Calculated properties

We ran hybrid DFT (HSE06) on ordered Sr3As0.5P1.5 (Cm, monoclinic) and found that its calculated band gap is 1.18 eV.